First-principles data

At the r2SCAN+rVV10 shifted to the HSE06 gap level, NaSrScCl₆ (space group P3̄1c) shows an onset of direct absorption at 1 per μm of 5.55 eV, a calculated onset above band gap of 0.12 eV, an onset of direct absorption at 10 per μm of 5.59 eV, a direct absorption at 589 nm of 0.00 per μm and an efficiency of an ideal solar cell 0.5 μm thick by direct absorption of 0.0 %.
At the r2SCAN shifted to the HSE06 gap level, NdTa₇O₁₉ (space group P6̄c2) (remark: 4f levels left out) shows an onset of direct absorption at 1 per μm of 5.00 eV, a calculated onset above band gap of 0.23 eV, an onset of direct absorption at 10 per μm of 5.27 eV, a direct absorption at 589 nm of 0.00 per μm and an efficiency of an ideal solar cell 0.5 μm thick by direct absorption of 0.0 %.
At the r2SCAN+U shifted to the HSE06 gap level, Fe₇(HPO₄)₄(PO₄)₂ (space group P1̄) shows an onset of direct absorption at 1 per μm of 3.98 eV, a calculated onset above band gap of 0.39 eV, an onset of direct absorption at 10 per μm of 6.45 eV, a direct absorption at 589 nm of 0.00 per μm and an efficiency of an ideal solar cell 0.5 μm thick by direct absorption of 0.1 %.
According to r2SCAN+U+rVV10 shifted to the HSE06 gap, Rb3FeCl5 (space group I422) has an onset of direct absorption at 1 per μm of 3.95 eV, a calculated onset above band gap of 0.27 eV, an onset of direct absorption at 10 per μm of 5.79 eV, a direct absorption at 589 nm of 0.00 per μm and an efficiency of an ideal solar cell 0.5 μm thick by direct absorption of 0.0 %.
According to r2SCAN+U shifted to the HSE06 gap, CaNi(CO3)2 (space group R-3) has an onset of direct absorption at 1 per μm of 5.71 eV, a calculated onset above band gap of 0.45 eV, an onset of direct absorption at 10 per μm of 5.87 eV, a direct absorption at 589 nm of 0.00 per μm and an efficiency of an ideal solar cell 0.5 μm thick by direct absorption of 0.0 %.
According to r2SCAN+rVV10 shifted to the HSE06 gap, CsNaPaCl6 (space group P-31c) has an onset of direct absorption at 1 per μm of 4.93 eV, a calculated onset above band gap of 1.45 eV, an onset of direct absorption at 10 per μm of 5.14 eV, a direct absorption at 589 nm of 0.00 per μm and an efficiency of an ideal solar cell 0.5 μm thick by direct absorption of 0.1 %.
According to r2SCAN+rVV10 shifted to the HSE06 gap, LiAl₂(OH)₆Br layered double hydroxide has an onset of direct absorption at 1 per μm of 5.95 eV, a calculated onset above band gap of 0.02 eV, an onset of direct absorption at 10 per μm of 6.57 eV, a direct absorption at 589 nm of 0.00 per μm and an efficiency of an ideal solar cell 0.5 μm thick by direct absorption of 0.0 %.
According to r2SCAN shifted to the HSE06 gap, TlPb₂InF₈ (space group P2/m) has an onset of direct absorption at 1 per μm of 4.68 eV, a calculated onset above band gap of 0.34 eV, an onset of direct absorption at 10 per μm of 5.37 eV, a direct absorption at 589 nm of 0.00 per μm and an efficiency of an ideal solar cell 0.5 μm thick by direct absorption of 0.0 %.
According to r2SCAN shifted to the HSE06 gap, Ca₂TiO₄ (space group Pnma) has an onset of direct absorption at 1 per μm of 6.20 eV, a calculated onset above band gap of 0.37 eV, an onset of direct absorption at 10 per μm of 6.38 eV, a direct absorption at 589 nm of 0.00 per μm and an efficiency of an ideal solar cell 0.5 μm thick by direct absorption of 0.0 %.
According to r2SCAN shifted to the HSE06 gap + spin-orbit coupling, BiGa₂AlO₆ (space group C2/c) has an onset of direct absorption at 1 per μm of 4.27 eV, a calculated onset above band gap of 0.38 eV, an onset of direct absorption at 10 per μm of 4.50 eV, a direct absorption at 589 nm of 0.00 per μm and an efficiency of an ideal solar cell 0.5 μm thick by direct absorption of 0.0 %.
At the r2SCAN shifted to the HSE06 gap + spin-orbit coupling level, Na₆AtBr₅ (space group C2/m) shows an onset of direct absorption at 1 per μm of 4.05 eV, a calculated onset above band gap of 0.09 eV, an onset of direct absorption at 10 per μm of 5.70 eV, a direct absorption at 589 nm of 0.00 per μm and an efficiency of an ideal solar cell 0.5 μm thick by direct absorption of 0.0 %.
According to r2SCAN shifted to the HSE06 gap + spin-orbit coupling, Li2PbGeCl6 (space group R3) has an onset of direct absorption at 1 per μm of 4.20 eV, a calculated onset above band gap of 0.12 eV, an onset of direct absorption at 10 per μm of 4.27 eV, a direct absorption at 589 nm of 0.00 per μm and an efficiency of an ideal solar cell 0.5 μm thick by direct absorption of 0.0 %.
According to r2SCAN+U shifted to the HSE06 gap, La₂NiTiO₆ (space group R3̄) has an onset of direct absorption at 1 per μm of 4.61 eV, a calculated onset above band gap of 0.06 eV, an onset of direct absorption at 10 per μm of 4.70 eV, a direct absorption at 589 nm of 0.00 per μm and an efficiency of an ideal solar cell 0.5 μm thick by direct absorption of 0.0 %.
At the r2SCAN+U shifted to the HSE06 gap level, Na₃Y₂MoO₆ (space group C2/m) shows an onset of direct absorption at 1 per μm of 4.05 eV, a calculated onset above band gap of 0.78 eV, an onset of direct absorption at 10 per μm of 5.25 eV, a direct absorption at 589 nm of 0.00 per μm and an efficiency of an ideal solar cell 0.5 μm thick by direct absorption of 0.7 %.
According to r2SCAN+rVV10 shifted to the HSE06 gap, Ca₆N₂Te₃ (space group R3̄c) has an onset of direct absorption at 1 per μm of 3.20 eV, a calculated onset above band gap of 0.35 eV, an onset of direct absorption at 10 per μm of 3.40 eV, a direct absorption at 589 nm of 0.00 per μm and an efficiency of an ideal solar cell 0.5 μm thick by direct absorption of 3.1 %.
At the r2SCAN+rVV10 shifted to the HSE06 gap level, Tl₂IF₅ (space group P1̄) shows an onset of direct absorption at 1 per μm of 3.65 eV, a calculated onset above band gap of 0.31 eV, an onset of direct absorption at 10 per μm of 3.93 eV, a direct absorption at 589 nm of 0.00 per μm and an efficiency of an ideal solar cell 0.5 μm thick by direct absorption of 0.6 %.
According to r2SCAN+rVV10 shifted to the HSE06 gap, C₁₀H₁₄O₃Se (space group P1̄) has an onset of direct absorption at 1 per μm of 5.57 eV, a calculated onset above band gap of 0.88 eV, an onset of direct absorption at 10 per μm of 6.22 eV, a direct absorption at 589 nm of 0.00 per μm and an efficiency of an ideal solar cell 0.5 μm thick by direct absorption of 0.0 %.
According to r2SCAN shifted to the HSE06 gap, CsK2InO3 (space group C2/m) has an onset of direct absorption at 1 per μm of 3.73 eV, a calculated onset above band gap of 0.18 eV, an onset of direct absorption at 10 per μm of 4.30 eV, a direct absorption at 589 nm of 0.00 per μm and an efficiency of an ideal solar cell 0.5 μm thick by direct absorption of 0.5 %.
At the r2SCAN+U shifted to the HSE06 gap level, K₃UCl₆ (space group P2₁/c) shows an onset of direct absorption at 1 per μm of 3.21 eV, a calculated onset above band gap of 0.07 eV, an onset of direct absorption at 10 per μm of 3.35 eV, a direct absorption at 589 nm of 0.00 per μm and an efficiency of an ideal solar cell 0.5 μm thick by direct absorption of 2.0 %.
According to r2SCAN shifted to the HSE06 gap, Rb₃InV₂O₈ (space group P3̄m1) has an onset of direct absorption at 1 per μm of 5.21 eV, a calculated onset above band gap of 0.13 eV, an onset of direct absorption at 10 per μm of 5.33 eV, a direct absorption at 589 nm of 0.00 per μm and an efficiency of an ideal solar cell 0.5 μm thick by direct absorption of 0.0 %.
At the r2SCAN+rVV10 shifted to the HSE06 gap level, C₆H₅NS₄ (space group P2₁/c) shows an onset of direct absorption at 1 per μm of 3.01 eV, a calculated onset above band gap of 0.04 eV, an onset of direct absorption at 10 per μm of 3.03 eV, a direct absorption at 589 nm of 0.00 per μm and an efficiency of an ideal solar cell 0.5 μm thick by direct absorption of 4.4 %.
At the r2SCAN shifted to the HSE06 gap level, Na₂Zn₂O₃ (space group P4₃2₁2) shows an onset of direct absorption at 1 per μm of 2.95 eV, a calculated onset above band gap of 0.01 eV, an onset of direct absorption at 10 per μm of 3.64 eV, a direct absorption at 589 nm of 0.00 per μm and an efficiency of an ideal solar cell 0.5 μm thick by direct absorption of 5.1 %.
According to r2SCAN shifted to the HSE06 gap, EuCuTeO₆ (space group P3̄1c) has an onset of direct absorption at 1 per μm of 2.94 eV, a calculated onset above band gap of 0.06 eV, an onset of direct absorption at 10 per μm of 3.00 eV, a direct absorption at 589 nm of 0.00 per μm and an efficiency of an ideal solar cell 0.5 μm thick by direct absorption of 5.3 %.
At the r2SCAN shifted to the HSE06 gap level, CsKCN₂ (space group Cm) shows an onset of direct absorption at 1 per μm of 4.62 eV, a calculated onset above band gap of 0.65 eV, an onset of direct absorption at 10 per μm of 5.10 eV, a direct absorption at 589 nm of 0.00 per μm and an efficiency of an ideal solar cell 0.5 μm thick by direct absorption of 0.0 %.